Hf4Cr2CN5 (space group P-3m1), neutral antisite Hf on the Cr sublattice (Hf_Cr), 48-site supercell by PBEsol -> DOS near EF (about ±0.4 eV) 0.290 states/eV per atom, spin polarization near the Fermi level -9.29 %, total spin magnetic moment of the cell 14.05 μB, largest on-site spin moment 2.008 μB
TiFe3C (space group Pm-3m) by r²SCAN+rVV10 -> DOS near EF (about ±0.4 eV) 0.530 states/eV per atom
HfNb2C2 (space group C2/m), W atom occupying a Nb lattice site (W_Nb), 1 out of 14 by HSE06 -> DOS near EF (about ±0.4 eV) 0.231 states/eV per atom
Ce3CoAlS7 (space group P63), neutral F interstitial, 24-atom cell by HSE06 -> DOS near EF (about ±0.4 eV) 0.135 states/eV per atom, spin polarization near the Fermi level 94.46 %, total spin magnetic moment of the cell 7 μB, largest on-site spin moment 1.197 μB